- Ag3Sn (#44), (100) surface, 9.4 Å film: DFT (LDA) theoretical band gap E_g 0.00 eV [experiment: bulk Ag3Sn (Pmmn): band gap = 0 eV (a metal, no gap)]
- MgPbS2 (#12), (100) surface, 14.0 Å film: DFT (PBEsol) electron affinity 3.18 eV
- ScIr2Ga4 (#166), silicon dopant on a gallium site (10-fold site), 1 in 16: DFT (r2SCAN) a 4.306 Å, lattice parameter c 20.86 Å, mean dopant–neighbour distance over the 10 closest atoms 2.730 Å, atomic volume change ΔΩ/Ω_0 -0.506 %
- LaScP (#139): HSE03 DOS within ~0.4 eV of E_F 0.946 states/eV per atom
- Al2GeS (#122), (110) surface, 3.9 Å film: EV93 theoretical minimum vertical band gap 1.694 eV
- InGaSe3 (#11), two-dimensional structure, 2 layers: GAM direction-averaged hole mass m_h (harmonic mean) 0.461 m_e
- Ba2SrCa (#99), (110) surface, 16.9 Å film: WC electron work function 1.03 eV
- V2WFe (#225), (110) surface, 4.2 Å film: DFT (r2SCAN) (remark: doubtful: a missing or small moment may come from starting with too little spin, or none) E_surf 3.00 J/m2